DFT results

ordered Hf0.5Zr0.5O2 in Pc, interstitial N, polar orthorhombic phase, Hf and Zr in alternate (001) planes, charge +1, atom: Hf with 6 O at 2.06 to 2.24 Å and 1 N at 2.17 Å, 2.2 Å from the defect | r²SCAN ΔSCF (remark: such values missed their lab check, which had only other elements; the frozen core may make Hf's shifts 10 to 20% too large) | core-level Hf 4f binding-energy shift (relative to the perfect crystal): -0.12 eV | initial-state part of the Hf 4f shift (relative to the perfect crystal): -0.08 eV | final-state (screening) part of the Hf 4f shift (relative to the perfect crystal): -0.04 eV
amorphous SiO2 with an amorphous HfO2 overlayer, Hf atom (bonded to 5 O at 1.94 to 2.15 Å; 2.2 Å from the defect's centre; 0.8 Å into the amorphous HfO2 from the interface) at an O vacancy (charge +1; spin moment 1 μB; 2.7 Å into the amorphous HfO2 from the interface) in a stack | r²SCAN ΔSCF on HSE06 geometries (remark: atoms' shifts narrowly missed their lab check; one small model of the interface; the mean of any spin-split line; includes a wider rearrangement of the stack; includes a move of the unpaired electrons, which photoemission may not show; the frozen core made Hf's shifts 21% too large in test molecules) | core-level Hf 4f binding-energy shift (relative to the same atom without the defect): -0.26 eV
layer of (100)-oriented o-Hf0.5Zr0.5O2 with an amorphous SiO2 underlayer, Hf atom (bonded to 6 O at 2.05 to 2.28 Å and 1 Si at 2.99 Å; 2.0 Å from the defect's centre; 1.4 Å into the orthorhombic Hf0.5Zr0.5O2 from the interface) at an O vacancy (charge 0; 0.3 Å into the orthorhombic Hf0.5Zr0.5O2 from the interface) in a stack | HSE06 ΔSCF (remark: atoms' shifts narrowly missed their lab check; one small model of the interface; the alloy is an ordered stand-in; the frozen core made Hf's shifts 21% too large in test molecules) | core-level Hf 4f binding-energy shift (relative to the same atom without the defect): -0.16 eV
amorphous Al2O3 with an amorphous HfO2 overlayer, Hf atom (bonded to 6 O at 2.01 to 2.40 Å; 2.3 Å from the defect's centre; 4.8 Å into the amorphous HfO2 from the interface) at an O vacancy (charge +2; 3.1 Å into the amorphous HfO2 from the interface) in a stack | PBEsol ΔSCF on HSE06 geometries (remark: atoms' shifts narrowly missed their lab check; one small model of the interface; the frozen core made Hf's shifts 21% too large in test molecules) | core-level Hf 4f binding-energy shift (relative to the same atom without the defect): 0.58 eV | initial-state part of the Hf 4f shift (relative to the same atom without the defect): 0.61 eV | final-state (screening) part of the Hf 4f shift (relative to the same atom without the defect): -0.03 eV
monoclinic HfO2(010) sandwiched between TiN(001) electrodes, Hf atom (bonded to 5 O at 1.96 to 2.29 Å, 1 H at 2.07 Å and 1 N at 2.29 Å; bonded to the added H; 2.5 Å into the monoclinic HfO2(010) from the electrode's outer plane) at interstitial H (1.7 Å into the monoclinic HfO2(010) from the electrode's outer plane) in a stack | LAK ΔSCF on r²SCAN geometries (remark: atoms' shifts narrowly missed their lab check; one small model of the interface; the stack has a lower, rebuilt form; includes a wider rearrangement of the stack; atoms move off their sites; without the defect, a final state screened by an electron from the metal, up to 1 eV under the poorly screened one; a final state screened by an electron from the metal, up to 1 eV under the poorly screened one; the frozen core made Hf's shifts 21% too large in test molecules) | core-level Hf 4f binding-energy shift (relative to the same atom without the defect): 0.62 eV
monoclinic HfO2 in P21/c, vacancy of Hf next to a vacancy of O, charge -2, on the O site with 3 Hf at 2.04 to 2.14 Å, atom: Hf with 7 O at 2.00 to 2.34 Å, 3.3 Å from the defect | PBEsol ΔSCF on r²SCAN geometries (remark: such values missed their lab check, which had only other elements; the frozen core may make Hf's shifts 10 to 20% too large) | core-level Hf 4f binding-energy shift (relative to the perfect crystal): -0.76 eV
InGaZnO4 in P2/m, complex formed by Mg replacing Zn and Hf replacing In, Ga and Zn ordered in rows, charge +1, on the In site with 6 O at 2.17 to 2.23 Å, atom: Hf with 7 O at 2.07 to 2.33 Å, part of the defect | PBEsol ΔSCF on r²SCAN geometries (remark: such values missed their lab check, which had only other elements; the frozen core may make Hf's shifts 10 to 20% too large) | core-level Hf 4f binding-energy shift (relative to Hf on Ga's site at charge +1): 0.36 eV
amorphous In2O3 with an amorphous HfO2 overlayer, Hf atom (bonded to 6 O at 2.00 to 2.24 Å; 5.7 Å into the amorphous HfO2 from the interface) in a stack | HSE06 ΔSCF (remark: atoms' shifts narrowly missed their lab check; one small model of the interface; the frozen core made Hf's shifts 21% too large in test molecules) | core-level Hf 4f binding-energy shift (relative to the mean line inside the amorphous HfO2): 0.14 eV